DFT results

The (001) surface plane of TlY$_{5}$Te$_{4}$ (I4/m, #87) was studied in r2SCAN, where its E$_{surf}$ equals 0.51 J m⁻².

Within HSE06, on the structure from r2SCAN+U, of the electrons alone, at long wavelengths, Ba$_{2}$Mo$_{3}$O$_{10}$ (C2/m, #12) is found to have a Δn of 0.356 and a refraction index of 2.383.

Within r2SCAN, MgAg5 (P-62m) is found to have a formation energy from the elements of -0.08 eV atom⁻¹.

Mn$_{3}$Ni$_{5}$ (Cmmm, #65) was studied in PBEsol, where its mean current spin polarization ⟨P⟩ (e-ph scattering only) equals 42 %, its max. current spin polarization P$_{max}$ over all directions (e–ph scattering only) equals 45 %, its unsigned mean current spin polarisation with phonon scattering alone equals 42 % and its phonon-limited resistivity along the most conductive direction at room temperature equals 13.81 μΩ-cm.

Within anisotropic Eliashberg theory in r2SCAN, Lu$_{3}$P$_{2}$Se (P-3m1, #164) is found to have an anisotropic Eliashberg T$_{c}$ (r2SCAN) of 0.0 K.

InP3O9 (Cc) was studied in r2SCAN, where its static relative permittivity equals 5.5.

tantalum tetraiodide (C2/m, #12) was studied in AMSET without the carriers' screening of phonons (r2SCAN's bands fitted to HSE06's, with spin-orbit coupling), where its hole mobility at 900 K (AMSET) equals 7 cm2/V·s, its peak thermoelectric power factor (PF) for holes calculated with AMSET at 900 K equals 6.6 μW/(cm K²), its AMSET-predicted Seebeck coefficient α at n$_{h}$ = 10¹⁹ cm⁻³ and T = 900 K equals 434 μV K⁻¹, its peak p-type ZT at 900 K with an assumed lattice thermal conductivity equals 0.50, its hole mobility μ$_{h}$ at 900 K along the second-highest-mobility axis (AMSET) equals 3 cm2/V·s and its 1/τ$_{POP}$ (holes, pure crystal, 900 K) equals 214.7 per ps.

SnSb$_{2}$Te$_{4}$ (R-3m, #166) was studied in strained cells' levels (r2SCAN, without spin-orbit coupling), where its valence-band deformation potential equals 6.4 eV.

AgAl$_{3}$As$_{2}$Te$_{2}$ (P-4m2, #115) (temperature: 300) was studied in PBEsol, where its lattice thermal conductivity along the most conductive direction at room temperature from the Boltzmann transport equation with PBEsol equals 3.94 W/(m K), its orientation-averaged κ$_{ph}$ at room temperature with all elements monoisotopic, from PBEsol Boltzmann transport equals 3.09 W/(m K), its 4ph share of the total scattering rate of heat-carrying phonons in a PBEsol phonon BTE calculation at room temperature equals 24.0 %, its thermal-conductivity-weighted median phonon mean free path Λ$_{50}$ at room temperature (Boltzmann transport, PBEsol) equals 16.6 nm, its κ$_{lat}$ (a axis, 300 K, PBEsol BTE) equals 3.94 W/(m K) and its b-axis lattice thermal conductivity κ$_{lat}$ at room temperature (PBEsol, phonon BTE) equals 3.94 W/(m K).

Nb$_{2}$Ru$_{3}$Cd (P-3m1, #164) was studied in r2SCAN, where its density ρ equals 10.54 g/cm^3, its energy relative to competing phases equals 9 meV per atom, its atomisation energy per atom equals 5.72 eV atom⁻¹ and its DOS at the Fermi level equals 0.17 per eV per atom.

MgCu$_{4}$Sn (F-43m, #216) was studied in r2SCAN, where its G equals 64 GPa and its E equals 162 GPa.

YTaC$_{2}$ (R-3m, #166) was studied in r2SCAN, where its formation energy from the elements equals -0.63 eV atom⁻¹.

Within r2SCAN+rVV10, In$_{3}$AsS$_{3}$ (Cm, #8) is found to have a κ$_{L}$ along the highest-κ direction at room temperature (r2SCAN, BTE) of 3.62 W/(m K).

Within r2SCAN, the (110) surface plane of Ba$_{3}$Ca$_{2}$Si$_{2}$N$_{6}$ (C2/c, #15) is found to have an E$_{surf}$ of 0.82 J m⁻².

Ba$_{3}$W$_{2}$O$_{9}$ (R-3c, #167) was studied in r2SCANh, where its static relative permittivity equals 17.1.

Hf$_{3}$Al$_{4}$C$_{6}$ (R-3m, #166) was studied in r2SCAN, where its intraband plasma energy at the r2SCAN level equals 2.66 eV, its r2SCAN resistivity of a square wire of width 8 nm at room temperature equals 47.5 μΩ-cm, its phonon-limited resistivity at 77 K from the Ziman formula (r2SCAN) equals 2.87 μΩ-cm, its Drude relaxation time at room temperature (r2SCAN) equals 20.2 fs, its temperature coefficient of the phonon-limited resistivity at room temperature in r2SCAN equals 0.486 % per K and its ρ$_{max}$/ρ$_{min}$ over crystal directions in r2SCAN equals 12.64.

Sc$_{2}$SnSb (Cmcm, #63) was studied in Ziman's formula (on r2SCAN's electron-phonon coupling, with PBEsol's spin-orbit correction), where its (1/ρ)(dρ/dT) of the phonon-limited resistivity at room temperature in r2SCAN with any SOC correction equals 0.359 % per K.

ErCrTeO$_{6}$ (P-31c, #163) was studied in r2SCAN+U, where its volume per atom equals 12.1 Å^3/atom.

Within revTPSS, Cu$_{8}$Ge (I4/mmm, #139) is found to have a density ρ of 9.24 g/cm^3 and a DOS at the Fermi level of 0.30 per eV per atom.

Within r2SCAN, the (101) surface plane of ZrPdSb (Pnma, #62) is found to have an E$_{surf}$ of 1.20 J m⁻².

The (201) surface of SmCuSb2 (P4/nmm) was studied in PBEsol, where its work function Φ equals 4.20 eV.

BiThTe (P4/nmm, #129) was studied in r2SCAN with the coupling to phonons, where its electronic specific heat coefficient γ calculated with r2SCAN equals 4.26 mJ/(mol K²).

Ba3ReN4 (Pmn21) was studied in r2SCAN, from the Fermi surface, where its mean free-carrier plasma frequency ω$_{pl}$ equals 0.46 eV.

Within r2SCAN+rVV10 with independent particles and HSE06's gap, where absorption reaches 1 per μm, Al2SiTe (P-3m1) (remark: by direct transitions alone, 1.19 eV above the indirect gap) is found to have an absorption onset (α = 1 μm⁻¹) of 1.64 eV.